| Formula | Symmetry | Theory | Result |
|---|---|---|---|
| Sc$_{6}$GeSe$_{5}$ | C2/m, #12 | r²SCAN | volume 20.6 Å³ per atom |
| Bi$_{2}$Sr$_{2}$Ba$_{2}$Se | I4/mmm, #139 | r2SCAN+rVV10 | formation energy -1.42 eV per atom |
| indium(III) antimonide (InSb) | P4$_{2}$/mnm, #136 | r2SCAN+rVV10 | mean Bader basin volume (In) 28.6 Å³; mean Bader basin volume (Sb) 44.4 Å³ |
| NiMg$_{2}$F$_{6}$ | P4$_{2}$/mnm, #136 | r2SCAN+U | bulk over shear modulus 2.18; longitudinal sound speed 6.93 km/s; transverse sound speed 3.70 km/s; mean sound speed 4.13 km/s; Debye temperature 554 K; minimum lattice thermal conductivity 1.6 W/(m K) |
| Ni$_{19}$Tb$_{3}$B$_{10}$ | C2/m, #12 | r²SCAN | formation energy -0.44 eV per atom |
| NdMg | Pm-3m | r²SCAN | permittivity at 633 nm (ε1) -5.5; permittivity at 633 nm (ε2) 24 |
| Cs2CoU3O12 | R-3m | r2SCAN+U shifted to the HSE06 gap | refractive index at 589 nm (across c) 2.40; refractive index at 589 nm (along c) 2.64 |
| Sc2InTe4 | Cmcm | r2SCAN+rVV10 | states at the Fermi level per eV per atom of its element (Sc 3d) 0.17; states at the Fermi level per eV per atom of its element (In 5s) 0.36; states at the Fermi level per eV per atom of its element (In 5p) 0.048; states at the Fermi level per eV per atom of its element (Te 5s) 0.005; states at the Fermi level per eV per atom of its element (Te 5p) 0.12 |